DFT results

Calculations on Li substituting for Zn (Li_{Zn}) in O3Rb2Zn2 in C2/m with r2SCAN, against HSE06's band edges yield an acceptor CTL w.r.t. VBM of 1.22 eV and an ionisation energy of the defect's deepest level with respect to the closer band edge of 1.22 eV.

With r2SCAN+rVV10, we obtain for the (0001) face of Ac2KSbTe2 in P-3m1 a specific surface energy of 0.44 J m⁻².